DFT results

Compound & Case & Theory & Remark & Result \\
\hline
Ga dangling bond (backed by two As and one O) with added O near the interface of Al2O3 on cation-terminated In0.5Ga0.5As(001) & 0.4 Å inside In$_{0.5}$Ga$_{0.5}$As from interface 1, the cation-terminated top In$_{0.5}$Ga$_{0.5}$As (001) surface capped by Al$_2$O$_3$ & r²SCAN & one site in one model; the site was built around H, so may be tight; a lower structure may be missing; the passivant also bonds to other atoms; not checked against measurements & dissociation energy for release of a free O atom, defect charge q = +1 in both initial and final states 4.80 eV; dissociation energy for release of a free O atom, defect charge q = 0 in both initial and final states 4.40 eV; binding energy (BE) relative to gas-phase atomic O (E$_F$ − E$_{VBM}$ = 0 in In$_{0.5}$Ga$_{0.5}$As, positive means bound) 4.80 eV; O removal energy referenced to the free atom at E$_F$ = (E$_c$ + E$_v$)/2 of In$_{0.5}$Ga$_{0.5}$As (positive if bound) 4.80 eV \\
Ge dangling bond (backed by three O) with added O near the interface of GeO2 on Ge(001) & at a depth of 3.6 Å in amorphous GeO$_2$ from interface 2 & r²SCAN & one site in one model; the site was built around H, so may be tight; a lower structure may be missing; the passivant also bonds to other atoms; not checked against measurements & dissociation energy for release of a free O atom, defect charge q = +1 in both initial and final states 5.56 eV \\
Si dangling bond (backed by two Si and one O) with added O near the interface of HfO2 on Si(001) & 0.6 Å deep in Si, interface 2, bottom Si(001)/HfO$_2$ interface & HSE06 & one site in one model; the site was built around H, so may be tight; a lower structure may be missing; the passivant also bonds to other atoms; not checked against measurements & dissociation energy for release of a free O atom, defect charge q = -1 in both initial and final states 7.47 eV; dissociation energy to release a free O atom with the Fermi level at the VBM of Si (positive if bound) 6.15 eV; energy gained on binding a free oxygen atom when the Fermi level lies at silicon mid-gap 7.03 eV; oxygen binding energy referenced to the free atom for a Fermi level at the silicon conduction band edge (positive when bound) 7.47 eV \\
N vacancy plus O close to the interface between Al$_2$SiO$_5$ and the (0001) face of GaN & at a depth of 1.5 Å in GaN, measured from interface 1 between its Ga face (0001) and Al$_2$SiO$_5$ & HISS & one site in one model; not checked against measurements & dissociation energy for release of a free O atom, defect charge q = 0 in both initial and final states 7.26 eV; dissociation energy for release of a free O atom, defect charge q = -1 in both initial and final states 6.53 eV; binding energy with respect to free atomic oxygen for a Fermi level at the GaN conduction-band edge (positive means favourable) 6.66 eV \\
near-interface C dangling bond (three C–Si back bonds) in polar-face 4H-SiC/SiO$_2$ after O addition & depth 0.9 Å in the 4H-SiC, SiO$_2$ on C-face (000$\bar{1}$), interface 2 & HISS & one site in one model; the site was built around H, so may be tight; a lower structure may be missing; the passivant also bonds to other atoms; not checked against measurements & dissociation energy for release of a free O atom, defect charge q = -1 in both initial and final states 3.63 eV; energy cost of removing the bound O as a free atom with E$_F$ at the conduction band edge of 4H-SiC 3.63 eV \\